tetragonal SrTiO3, Tc atom occupying a Ti lattice site, charge 0, spin 3/2, about C1 symmetry, nucleus: O with 2 Ti at 1.90 to 2.01 Å and 2 Sr at 2.67 to 2.70 Å, 4.3 Å from the atom with the most spin, mean of 4 alike; PBEsol on HSE06 geometries (remark: some of the distortion may be the host's own); isotropic ¹⁷O HFCC: -0.07 MHz; axial component of the ¹⁷O hyperfine tensor, (A∥ − A_iso)/2: -0.45 MHz; eQV_zz/h at the ¹⁷O nucleus: -0.52 MHz; local spin population from Voronoi analysis: 0.007 electrons
corundum (Al2O3), C atom occupying an O lattice site complexed with a F atom occupying an O lattice site, charge +1, spin 1, about C1 symmetry, nucleus: O with 4 Al at 1.84 to 2.01 Å, 2.73 Å from the atom with the most spin; HSE (remark: the ground state is unsure); isotropic ¹⁷O HFCC: -13.0 MHz; axial component of the ¹⁷O hyperfine tensor, (A∥ − A_iso)/2: -3.58 MHz; eQV_zz/h at the ¹⁷O nucleus: 2.40 MHz; η: 0.55; local spin population from Voronoi analysis: 0.044 electrons; s-projected spin magnetization within the atom's PAW sphere: 0.003 electrons
monoclinic ZrO2 in P21/c, Ca on Zr's site next to Cl on O's site, charge 0, spin 1/2, on the O site with 3 Zr at a mean 2.09 Å, about C1 symmetry, nucleus: O with 3 Zr at 2.06 to 2.18 Å, 2.44 Å from the atom with the most spin; r2SCAN on HSE06 geometries (remark: this charge is never the stable one; in a test radical the isotropic part was over 25% off the all-electron value); isotropic ¹⁷O HFCC: -27.2 MHz; axial component of the ¹⁷O hyperfine tensor, (A∥ − A_iso)/2: -17.3 MHz
C-type Y2O3, N atom occupying an O lattice site complexed with a Si atom occupying an Y lattice site, charge +3, spin 1/2, on the Y site with 6 O at a mean 2.28 Å, about C1 symmetry, nucleus: O with 3 Y at 2.17 to 2.19 Å, 2.99 Å from the atom with the most spin; PBEsol on HSE06 geometries; isotropic ¹⁷O HFCC: -5.85 MHz; axial component of the ¹⁷O hyperfine tensor, (A∥ − A_iso)/2: -5.99 MHz; eQV_zz/h at the ¹⁷O nucleus: 1.09 MHz; local spin population from Voronoi analysis: 0.039 electrons
wurtzite ZnO in P63mc, Te on O's site, charge +1, spin 1/2, about C1 symmetry, nucleus: O with 4 Zn at 1.94 to 1.99 Å, 3.25 Å from the atom with the most spin; HSE; isotropic ¹⁷O HFCC: -11.4 MHz; axial component of the ¹⁷O hyperfine tensor, (A∥ − A_iso)/2: -6.80 MHz; eQV_zz/h at the ¹⁷O nucleus: -1.67 MHz; η: 0.64; local spin population from Voronoi analysis: 0.039 electrons; s-projected spin magnetization within the atom's PAW sphere: 0.002 electrons
monoclinic InGaZnO4 in P2/m, Co atom occupying a Ga lattice site, Ga and Zn ordered in rows, charge -1, spin 3/2, about Cs symmetry, nucleus: O with 1 Ga at 1.85 Å, 2 Zn at 1.95 to 2.19 Å and 1 Co at 2.02 Å, 2.02 Å from the atom with the most spin, mean of 2 alike; r2SCAN on HSE06 geometries (remark: in a test radical the isotropic part was over 25% off the all-electron value); isotropic ¹⁷O HFCC: -15.5 MHz; axial component of the ¹⁷O hyperfine tensor, (A∥ − A_iso)/2: -2.50 MHz
rutile SnO2 in P42/mnm, Ta on Sn's site next to a vacancy of Sn, charge -2, spin 1/2, about C1 symmetry, nucleus: O with 3 Sn at 2.07 to 2.08 Å, 2.63 Å from the atom with the most spin; r2SCAN on HSE06 geometries (remark: in a test radical the isotropic part was over 25% off the all-electron value); isotropic ¹⁷O HFCC: -15.8 MHz; axial component of the ¹⁷O hyperfine tensor, (A∥ − A_iso)/2: -14.5 MHz
hafnon (HfSiO4), F atom occupying an O lattice site complexed with a vacancy on the O sublattice, charge 0, spin 1/2, about Cs symmetry, nucleus: O with 1 Si at 1.69 Å and 2 Hf at 2.11 to 2.25 Å, 1.69 Å from the atom with the most spin, mean of 2 alike; HSE (remark: this charge is never the stable one); isotropic ¹⁷O HFCC: -3.02 MHz; axial component of the ¹⁷O hyperfine tensor, (A∥ − A_iso)/2: -3.50 MHz; eQV_zz/h at the ¹⁷O nucleus: -3.32 MHz; η: 0.77; local spin population from Voronoi analysis: 0.024 electrons; PAW-sphere p spin population of the atom: 0.012 electrons
HfZrO4 in Pc, C atom occupying an O lattice site complexed with a Sr atom occupying a Hf lattice site, polar orthorhombic phase, Hf and Zr in alternate (001) planes, charge -1, spin 1/2, on the O site with 2 Hf and 1 Zr at a mean 2.11 Å, about C1 symmetry, nucleus: O with 2 Zr at 2.05 to 2.18 Å and 1 Hf at 2.12 Å, 2.83 Å from the atom with the most spin; r2SCAN on HSE06 geometries (remark: in a test radical the isotropic part was over 25% off the all-electron value); isotropic ¹⁷O HFCC: -14.5 MHz; axial component of the ¹⁷O hyperfine tensor, (A∥ − A_iso)/2: -3.93 MHz
hexagonal La2O3 in P-3m1, Fe atom occupying a La lattice site, charge +2, spin 7/2, about Cs symmetry, nucleus: O with 1 Fe at 1.91 Å and 3 La at 2.48 to 2.62 Å, 1.91 Å from the atom with the most spin, mean of 2 alike; HSE; isotropic ¹⁷O HFCC: -7.10 MHz; axial component of the ¹⁷O hyperfine tensor, (A∥ − A_iso)/2: -0.95 MHz; eQV_zz/h at the ¹⁷O nucleus: -1.76 MHz; η: 0.46; local spin population from Voronoi analysis: 0.190 electrons; s-projected spin magnetization within the atom's PAW sphere: 0.007 electrons
rutile (TiO2), Ru atom occupying a Ti lattice site, charge 0, spin 1, about D2h symmetry, nucleus: O with 3 Ti at 1.94 to 1.98 Å, 4.58 Å from the atom with the most spin, mean of 8 alike; DD-PBE0 on HSE06 geometries; isotropic ¹⁷O HFCC: -0.11 MHz; axial component of the ¹⁷O hyperfine tensor, (A∥ − A_iso)/2: -0.27 MHz; eQV_zz/h at the ¹⁷O nucleus: 1.45 MHz; local spin population from Voronoi analysis: 0.002 electrons
alpha-quartz GeO2 in P3121, F on O's site next to F on O's site, charge -1, spin 1/2, about C1 symmetry, nucleus: O with 2 Ge at 1.72 to 1.82 Å, 1.82 Å from the atom with the most spin, the higher in isotropic coupling's size of 2 such; HSE (remark: this charge is never the stable one); isotropic ¹⁷O HFCC: -111 MHz; axial component of the ¹⁷O hyperfine tensor, (A∥ − A_iso)/2: -7.09 MHz; eQV_zz/h at the ¹⁷O nucleus: -7.62 MHz; η: 0.48; local spin population from Voronoi analysis: 0.055 electrons; s-projected spin magnetization within the atom's PAW sphere: 0.012 electrons
beta-Ga2O3 in C2/m, Ca on Ga's site, charge 0, spin 1/2, on the Ga site with 6 O at a mean 2.00 Å, about C1 symmetry, nucleus: O with 3 Ga at 1.84 to 1.97 Å, 2.81 Å from the atom with the most spin; PBEsol on HSE06 geometries; isotropic ¹⁷O HFCC: -10.1 MHz; axial component of the ¹⁷O hyperfine tensor, (A∥ − A_iso)/2: -15.8 MHz; eQV_zz/h at the ¹⁷O nucleus: 3.44 MHz; local spin population from Voronoi analysis: 0.101 electrons
o-HfO2 in Pca21, C atom occupying an O lattice site complexed with a vacancy on the O sublattice, charge +1, spin 1/2, on the O site with 4 Hf at a mean 2.18 Å and the O site with 4 Hf at a mean 2.18 Å, about C1 symmetry, nucleus: O with 3 Hf at 2.03 to 2.13 Å, 2.78 Å from the atom with the most spin; DD-PBE0 on HSE06 geometries (remark: this charge is never the stable one; the electron may be partly the host's own); isotropic ¹⁷O HFCC: -12.4 MHz; axial component of the ¹⁷O hyperfine tensor, (A∥ − A_iso)/2: -6.64 MHz; eQV_zz/h at the ¹⁷O nucleus: 1.56 MHz; local spin population from Voronoi analysis: 0.044 electrons
tetragonal ZrSiO4 in I41/amd, Al atom occupying a Si lattice site, charge +1, spin 1, about C2 symmetry, nucleus: O with 1 Si at 1.63 Å and 2 Zr at 2.15 to 2.28 Å, 2.78 Å from the atom with the most spin, mean of 2 alike; PBEsol on HSE06 geometries (remark: a lower, rearranged state exists; not a gapped ground state in this method); isotropic ¹⁷O HFCC: -1.09 MHz; axial component of the ¹⁷O hyperfine tensor, (A∥ − A_iso)/2: -3.08 MHz; eQV_zz/h at the ¹⁷O nucleus: -2.24 MHz; local spin population from Voronoi analysis: 0.039 electrons
α-quartz SiO2, Hf atom occupying a Si lattice site complexed with a Hf atom occupying a Si lattice site, charge -1, spin 1/2, about C1 symmetry, nucleus: O with 2 Hf at 1.93 to 1.97 Å, 1.97 Å from the atom with the most spin; HSE; isotropic ¹⁷O HFCC: -8.34 MHz; axial component of the ¹⁷O hyperfine tensor, (A∥ − A_iso)/2: -11.3 MHz; local spin population from Voronoi analysis: 0.089 electrons; s-projected spin magnetization within the atom's PAW sphere: 0.001 electrons; PAW-sphere p spin population of the atom: 0.037 electrons